DFT results

[DFT (r2SCAN)] Sc3Pd (No. 62): field gradient Vzz (Pd) = 6.92 ×10²¹ V/m², field gradient's asymmetry (Pd) = 0.02, quadrupole coupling size (Pd) = 110 MHz, highest NQR line (Pd) = 33.1 MHz